Calculated properties

GaO<sub>4</sub>Ta (space group Cmmm, orthorhombic) by optB88-vdW (remark: without LO-TO splitting) → top zone-centre optical mode 810 1/cm
In3PAsSb (space group C2221) by HSE06 → enthalpy of formation -0.29 eV atom⁻¹
AgMgPtZn (space group F-43m, cubic) by PBEsol+SOC → calculated VBM–CBM gap 0.00 eV
In<sub>3</sub>Rh<sub>2</sub> (space group P-3m1, trigonal) by r²SCAN+SOC → average DOS within approximately ±0.2 eV of the Fermi level 0.617 states/eV per atom
Ca<sub>2</sub>InPd<sub>2</sub> (space group Immm, orthorhombic) by PET-OMAD-S (machine-learned potential) → enthalpy of formation -0.71 eV atom⁻¹
At<sub>2</sub>Cd (space group P4<sub>2</sub>/nmc, tetragonal) by LDA → calculated VBM–CBM gap 0.91 eV
MgO<sub>6</sub>Sc<sub>2</sub>Zr (space group R3, rhombohedral) by MGGAC (remark: doubtful) → directional harmonic mean hole mass ⟨1/m<sub>h</sub>*⟩⁻¹ 3.001 m_0
BeTe (space group F-43m), -1% uniaxial strain along [001] by GFN1-xTB (tight binding) → E<sub>strain</sub> 0.706 meV/atom, uniaxial stress σ (positive in tension) -1.058 GPa
As<sub>2</sub>BaSb (space group C2/m, monoclinic) by HISS → average volume per atom 30.6 Å^3/atom
Hg7Se6Te (space group R3m), on the lattice of Cd7Se6Te by LDA → calculated VBM–CBM gap 0.00 eV
CNSi<sub>2</sub>Ti<sub>4</sub> (space group P-3m1, trigonal) by r2SCAN → average volume per atom 12.6 Å^3/atom
rhombohedral NiO<sub>3</sub>Pr by HSE12s (remark: doubtful: the run may have ended in a false, metastable or unconverged electronic or spin state) → calculated VBM–CBM gap 0.00 eV
ordered Sc<sub>0.5</sub>In<sub>0.5</sub>N (space group Pmmm, orthorhombic) by LDA (remark: doubtful) → CBM effective mass 0.36 m_0
Pd<sub>5</sub>Sn<sub>7</sub> (space group I4mm, tetragonal), [100] axis strained by -4.5%, remaining dimensions unchanged by HSE06 → calculated VBM–CBM gap 0.00 eV
TiAu2Al (space group Fm-3m), on the lattice of TiAu2In by LDA (remark: doubtful: the average over energy may be far from the value at the Fermi level itself, and can even change the other way) → average DOS within approximately ±0.2 eV of the Fermi level 0.616 states/eV per atom
GeSeTeY<sub>3</sub> (space group C2, monoclinic) by HSE06 → calculated VBM–CBM gap 0.00 eV
ordered AgAlSe<sub>1.5</sub>S<sub>0.5</sub> (space group C2, monoclinic) by LDA → enthalpy of formation -0.64 eV atom⁻¹
MoNbNi (space group Ima2, orthorhombic) by SevenNet-0 (machine-learned potential) → enthalpy of formation -0.23 eV atom⁻¹
F<sub>6</sub>PbSr (space group Fm-3m, cubic) by SevenNet-0 (machine-learned potential) → enthalpy of formation -2.66 eV atom⁻¹
BaO<sub>7</sub>SrV<sub>2</sub> (space group C2, monoclinic) by PBEsol → orientationally averaged electronic relative permittivity ε<sub>r</sub>,∞ 3.544, long-wavelength index of refraction (isotropic average) 1.883
Cu2GaBTe4 (space group I-4) by TASK → directional harmonic mean hole mass ⟨1/m<sub>h</sub>*⟩⁻¹ 0.307 m_0
OSc<sub>6</sub> (space group P-31m, trigonal) by AM05 (remark: without LO-TO splitting) → top zone-centre optical mode 372 1/cm
Al2Se2S (space group Cm) by r²SCAN+rVV10 → enthalpy of formation -1.08 eV atom⁻¹
Si (space group Ia-3, cubic), ε<sub>biax</sub> = -2.4% in the (001) plane, all other strains zero by HSE06 → E<sub>strain</sub> 16.77 meV/atom, average in-plane normal stress (+ tensile, − compressive) -6.449 GPa